Simulation summary

compound, symmetry, case, functional, remark, isotropic part of the ²⁹Si hyperfine tensor [MHz], anisotropic ²⁹Si hyperfine constant b (A∥ = a + 2b) [MHz]
4H-silicon carbide, P6_3mc, "Ru_i defect, 4H polytype, charge +1, spin 1/2, about Cs symmetry, nucleus: Si with 4 C at 1.78 to 2.02 Å and 1 Ru at 2.14 Å, 2.14 Å from the atom with the most spin", PBEsol on HSE06 geometries, the isotropic part lacks core polarization, -4.59, -6.75
silicon, -, "nearest-neighbor Se_Si–Cl_i pair, charge 0, spin 1/2, about Cs symmetry, nucleus: Si with 1 Cl at 2.06 Å and 3 Si at 2.32 to 2.33 Å, 4.76 Å from the atom with the most spin", r2SCAN on HSE06 geometries, probably depends on the cell's size; sensitive to the k-mesh; the isotropic part lacks core polarization, -18.9, -1.33